First-principles data

Formula & Symmetry & Theory & Bulk modulus B$_{0}$ [GPa] \\
\hline
ordered ZnS$_{0.5}$Te$_{0.5}$ & R3m, no. 160 & DFT (PBE) & 53 \\